First-principles data

K2Ag2SnSe4 (Ibam) / r2SCAN meta-GGA / mass per unit volume: 4.72 g/cm3 / decomposition energy (negative if stable): -1 meV atom⁻¹ / cohesive energy: 3.07 eV atom⁻¹ [measured: K2Ag2SnSe4 (monoclinic): density = 4.845 g/cm³ (single crystal, from X-ray cell)]
FeTiO3 (Immm) / r²SCAN+U / mass per unit volume: 4.87 g/cm3 / decomposition energy (negative if stable): 118 meV atom⁻¹ [measured: FeTiO3 (ilmenite, R-3): density = 4.8 g/cm³ (average for mineral)]
MgMnCl4 (P2/m) / r²SCAN+U / mass per unit volume: 2.57 g/cm3 / decomposition energy (negative if stable): 1 meV atom⁻¹
EuSiF6 (R-3) / r2SCAN meta-GGA / mass per unit volume: 4.48 g/cm3 / decomposition energy (negative if stable): 35 meV atom⁻¹ / cohesive energy: 5.23 eV atom⁻¹
TiFe (Pm-3m) / DFT (PBE) / mass per unit volume: 6.68 g/cm3 / decomposition energy (negative if stable): -125 meV atom⁻¹ / cohesive energy: 5.52 eV atom⁻¹ / density of states at the Fermi level: 0.23 per eV per atom [measured: density = 6.5 g/cm³ (CsCl type)]
CrHfTaO6 (P312) / DFT (PBE) / mass per unit volume: 8.13 g/cm3 / decomposition energy (negative if stable): 36 meV atom⁻¹ / cohesive energy: 6.93 eV atom⁻¹
Hf2OsBr2 (I4/mmm) / r²SCAN+rVV10 / mass per unit volume: 11.23 g/cm3 / decomposition energy (negative if stable): 326 meV atom⁻¹ / cohesive energy: 5.79 eV atom⁻¹ / density of states at the Fermi level: 0.65 per eV per atom
BaReO3Cl3 (P2_1) / r²SCAN+rVV10 / mass per unit volume: 4.55 g/cm3 / cohesive energy: 4.88 eV atom⁻¹